Q: What does QSGW with the vertex give for AsPO4 (space group Pnma)?
A: The band gap by QSGW with the vertex is 8.76 eV and the least direct gap by QSGW with the vertex is 8.76 eV.